First-principles data

TiN(001)/amorphous Ta₂O₅/TiN(001), Ta atom (bonded to 5 O at 1.94 to 2.23 Å and 1 N at 2.01 Å; 2.1 Å into the amorphous Ta2O5 from the electrode's outer plane) in a stack
functional: PBEsol ΔSCF on r²SCAN geometries
remark: atoms' shifts narrowly missed their lab check; one small model of the interface; a final state screened by an electron from the metal, up to 1 eV under the poorly screened one; the oxide's binding energies are probably too high
Ta 4f core-level shift relative to the free TaF₅ molecule (solid BE from E_F, molecular BE from E_vac): -10.54 eV